DFT results

Compound & Symmetry & Case & Method & Result \\
\hline
Ba8SnGe2 & C2/m & 119Sn Mössbauer spectrum & r2SCAN & quadrupole splitting (QS) at the Sn site -0.55 mm/s; electric field gradient (EFG) V$_{zz}$ at tin nuclei 6.62 ×10²¹ V/m²; Sn quadrupolar asymmetry parameter η$_{Q}$ 0.03 \\
tetragonal Au1 Ca1 Ge2 Pd1 & I$\bar{4}$m2 & 197Au Mössbauer effect & r2SCAN & quadrupole splitting (QS) at the Au site 0.39 mm/s; electric field gradient (EFG) V$_{zz}$ at gold nuclei 3.63 ×10²¹ V/m²; Au quadrupolar asymmetry parameter η$_{Q}$ 0.00 \\
triclinic Au1 O6 Sm3 & P$\bar{1}$ & 197Au Mössbauer effect & r2SCAN & quadrupole splitting (QS) at the Au site 1.55 mm/s; electric field gradient (EFG) V$_{zz}$ at gold nuclei 14.1 ×10²¹ V/m²; Au quadrupolar asymmetry parameter η$_{Q}$ 0.47 \\
trigonal Al2 Au1 Hf2 Ni3 & P3m1 & 197Au Mössbauer effect & r2SCAN & quadrupole splitting (QS) at the Au site -1.39 mm/s; electric field gradient (EFG) V$_{zz}$ at gold nuclei -13.1 ×10²¹ V/m²; Au quadrupolar asymmetry parameter η$_{Q}$ 0.00 \\
monoclinic Au1 N1 P2 Sr6 & P2$_{1}$/c & 197Au Mössbauer effect & r²SCAN+rVV10 & quadrupole splitting (QS) at the Au site -5.86 mm/s; electric field gradient (EFG) V$_{zz}$ at gold nuclei -54.9 ×10²¹ V/m²; Au quadrupolar asymmetry parameter η$_{Q}$ 0.19 \\
orthorhombic Au1 Ga3 Sc3 & Imm2 & 197Au Mössbauer effect & r2SCAN & quadrupole splitting (QS) at the Au site 3.75 mm/s; electric field gradient (EFG) V$_{zz}$ at gold nuclei 35.3 ×10²¹ V/m²; Au quadrupolar asymmetry parameter η$_{Q}$ 0.09 \\
rhombohedral In2 Ir3 S2 & R$\bar{3}$m & 193Ir Mössbauer effect & r2SCAN & quadrupole splitting (QS) at the Ir site -0.71 mm/s; electric field gradient (EFG) V$_{zz}$ at iridium nuclei -4.50 ×10²¹ V/m²; Ir quadrupolar asymmetry parameter η$_{Q}$ 0.36 \\
tetragonal Ag1 Au2 Ca1 & P4/mmm & 197Au Mössbauer effect & r2SCAN & quadrupole splitting (QS) at the Au site -0.73 mm/s; electric field gradient (EFG) V$_{zz}$ at gold nuclei -6.92 ×10²¹ V/m²; Au quadrupolar asymmetry parameter η$_{Q}$ 0.00 \\